First-principles data

| Crystal | Space group | Functional | Result |
|---|---|---|---|
| TiPd3Al | Cmcm | DFT-r2SCAN | ħω_p 4.13 eV; root-mean-square Fermi velocity 4.20 ×10⁵ m/s; λ × ρ_0 13.2 ×10⁻¹⁶ Ω m²; minimum plasma frequency 1.97 eV; largest principal plasma frequency 4.94 eV; ρ × λ (best axis) 9.44 ×10⁻¹⁶ Ω m² |
| Bi6O8F | R-3 | DFT-r2SCAN | ħω_p 2.36 eV; root-mean-square Fermi velocity 3.85 ×10⁵ m/s; λ × ρ_0 37.3 ×10⁻¹⁶ Ω m²; minimum plasma frequency 2.31 eV; largest principal plasma frequency 2.48 eV; ρ × λ (best axis) 36.6 ×10⁻¹⁶ Ω m² |
| YGa | Pm-3m | DFT-r2SCAN | ħω_p 4.26 eV; root-mean-square Fermi velocity 6.46 ×10⁵ m/s; λ × ρ_0 19.5 ×10⁻¹⁶ Ω m² |
| Sc4O3N | Pm-3m | DFT-r2SCAN | ħω_p 6.36 eV; root-mean-square Fermi velocity 7.20 ×10⁵ m/s; λ × ρ_0 8.89 ×10⁻¹⁶ Ω m² |
| CuAlTiS4 | Imma | DFT-r2SCAN | ħω_p 0.39 eV; root-mean-square Fermi velocity 1.98 ×10⁵ m/s; λ × ρ_0 690 ×10⁻¹⁶ Ω m²; minimum plasma frequency 0.32 eV; largest principal plasma frequency 0.45 eV; ρ × λ (best axis) 528 ×10⁻¹⁶ Ω m² |
| ScVRu | Cmcm | DFT-r2SCAN | ħω_p 3.27 eV; root-mean-square Fermi velocity 3.22 ×10⁵ m/s; λ × ρ_0 15.9 ×10⁻¹⁶ Ω m²; minimum plasma frequency 2.51 eV; largest principal plasma frequency 3.89 eV; ρ × λ (best axis) 10.4 ×10⁻¹⁶ Ω m² |
| ZrPd7 | I4/mmm | DFT-r2SCAN | ħω_p 4.26 eV; root-mean-square Fermi velocity 4.05 ×10⁵ m/s; λ × ρ_0 13.2 ×10⁻¹⁶ Ω m²; minimum plasma frequency 3.48 eV; largest principal plasma frequency 4.59 eV; ρ × λ (best axis) 11.5 ×10⁻¹⁶ Ω m² |
| Co3PtTe8 | C2/m | r²SCAN+rVV10 | ħω_p 3.97 eV; root-mean-square Fermi velocity 5.71 ×10⁵ m/s; λ × ρ_0 19.8 ×10⁻¹⁶ Ω m²; minimum plasma frequency 2.93 eV; largest principal plasma frequency 4.51 eV; ρ × λ (best axis) 15.6 ×10⁻¹⁶ Ω m² |
| SrMnPdAs2 | I-4m2 | DFT-r2SCAN | ħω_p 2.79 eV; root-mean-square Fermi velocity 4.01 ×10⁵ m/s; λ × ρ_0 27.1 ×10⁻¹⁶ Ω m²; minimum plasma frequency 1.58 eV; largest principal plasma frequency 3.23 eV; ρ × λ (best axis) 20.6 ×10⁻¹⁶ Ω m² |
| Y3PdGa12 | P4/mmm | DFT-r2SCAN | ħω_p 4.70 eV; root-mean-square Fermi velocity 6.71 ×10⁵ m/s; λ × ρ_0 16.2 ×10⁻¹⁶ Ω m²; minimum plasma frequency 3.69 eV; largest principal plasma frequency 5.13 eV; ρ × λ (best axis) 13.9 ×10⁻¹⁶ Ω m² |
| WAlGe | I4mm | DFT-r2SCAN | ħω_p 3.74 eV; root-mean-square Fermi velocity 4.16 ×10⁵ m/s; λ × ρ_0 15.7 ×10⁻¹⁶ Ω m²; minimum plasma frequency 2.77 eV; largest principal plasma frequency 4.14 eV; ρ × λ (best axis) 12.9 ×10⁻¹⁶ Ω m² |
| NiSi2P3 | Imm2 | DFT-r2SCAN | ħω_p 2.62 eV; root-mean-square Fermi velocity 4.67 ×10⁵ m/s; λ × ρ_0 34.9 ×10⁻¹⁶ Ω m²; minimum plasma frequency 1.85 eV; largest principal plasma frequency 3.65 eV; ρ × λ (best axis) 18.1 ×10⁻¹⁶ Ω m² |
| La6Bi2SbSe3 | C2/m | r²SCAN+rVV10 | ħω_p 3.26 eV; root-mean-square Fermi velocity 5.30 ×10⁵ m/s; λ × ρ_0 25.5 ×10⁻¹⁶ Ω m²; minimum plasma frequency 3.12 eV; largest principal plasma frequency 3.51 eV; ρ × λ (best axis) 22.1 ×10⁻¹⁶ Ω m² |
| CaNiIrGe2 | I-4m2 | DFT-r2SCAN | ħω_p 4.43 eV; root-mean-square Fermi velocity 5.65 ×10⁵ m/s; λ × ρ_0 14.6 ×10⁻¹⁶ Ω m²; minimum plasma frequency 4.32 eV; largest principal plasma frequency 4.65 eV; ρ × λ (best axis) 14.6 ×10⁻¹⁶ Ω m² |
| Zr3Mn7Fe2 | R-3m | DFT-r2SCAN | ħω_p 2.42 eV; root-mean-square Fermi velocity 2.06 ×10⁵ m/s; λ × ρ_0 19.5 ×10⁻¹⁶ Ω m²; minimum plasma frequency 2.23 eV; largest principal plasma frequency 2.51 eV; ρ × λ (best axis) 18.5 ×10⁻¹⁶ Ω m² |
| Ag2Mn2InS6 | C2/m | DFT-r2SCAN | ħω_p 1.77 eV; root-mean-square Fermi velocity 2.81 ×10⁵ m/s; λ × ρ_0 48.1 ×10⁻¹⁶ Ω m²; minimum plasma frequency 1.30 eV; largest principal plasma frequency 1.98 eV; ρ × λ (best axis) 39.7 ×10⁻¹⁶ Ω m² |
| PdCuAu2 | P4/mmm | DFT-r2SCAN | ħω_p 6.71 eV; root-mean-square Fermi velocity 10.1 ×10⁵ m/s; λ × ρ_0 11.4 ×10⁻¹⁶ Ω m²; minimum plasma frequency 6.54 eV; largest principal plasma frequency 7.04 eV; ρ × λ (best axis) 11.1 ×10⁻¹⁶ Ω m² |
| IrPd2Al3 | P4/mmm | DFT-r2SCAN | ħω_p 5.99 eV; root-mean-square Fermi velocity 8.92 ×10⁵ m/s; λ × ρ_0 12.7 ×10⁻¹⁶ Ω m²; minimum plasma frequency 5.88 eV; largest principal plasma frequency 6.05 eV; ρ × λ (best axis) 11.9 ×10⁻¹⁶ Ω m² |
| Zr5Al2Sb | I4/mcm | DFT-r2SCAN | ħω_p 2.35 eV; root-mean-square Fermi velocity 2.13 ×10⁵ m/s; λ × ρ_0 20.5 ×10⁻¹⁶ Ω m²; minimum plasma frequency 2.06 eV; largest principal plasma frequency 2.48 eV; ρ × λ (best axis) 18.7 ×10⁻¹⁶ Ω m² |
| Ba2GeN | Pnma | r²SCAN+rVV10 | ħω_p 1.96 eV; root-mean-square Fermi velocity 2.30 ×10⁵ m/s; λ × ρ_0 31.8 ×10⁻¹⁶ Ω m²; minimum plasma frequency 1.94 eV; largest principal plasma frequency 1.97 eV; ρ × λ (best axis) 30.5 ×10⁻¹⁶ Ω m² |
| La2AgAu4Ga3 | P-4m2 | DFT-r2SCAN | ħω_p 4.14 eV; root-mean-square Fermi velocity 5.27 ×10⁵ m/s; λ × ρ_0 16.9 ×10⁻¹⁶ Ω m²; minimum plasma frequency 3.06 eV; largest principal plasma frequency 4.58 eV; ρ × λ (best axis) 13.8 ×10⁻¹⁶ Ω m² |
| CoPd2Pt8 | C2/m | DFT-r2SCAN | ħω_p 4.32 eV; root-mean-square Fermi velocity 2.92 ×10⁵ m/s; λ × ρ_0 9.31 ×10⁻¹⁶ Ω m²; minimum plasma frequency 4.02 eV; largest principal plasma frequency 4.54 eV; ρ × λ (best axis) 8.62 ×10⁻¹⁶ Ω m² |
| Nb2Be17 | R-3m | DFT-r2SCAN | ħω_p 4.44 eV; root-mean-square Fermi velocity 5.87 ×10⁵ m/s; λ × ρ_0 15.3 ×10⁻¹⁶ Ω m²; minimum plasma frequency 4.33 eV; largest principal plasma frequency 4.64 eV; ρ × λ (best axis) 14.2 ×10⁻¹⁶ Ω m² |
| Ba3Al2SnSi | Imm2 | DFT-r2SCAN | ħω_p 2.02 eV; root-mean-square Fermi velocity 3.79 ×10⁵ m/s; λ × ρ_0 47.7 ×10⁻¹⁶ Ω m²; minimum plasma frequency 0.61 eV; largest principal plasma frequency 2.81 eV; ρ × λ (best axis) 25.8 ×10⁻¹⁶ Ω m² |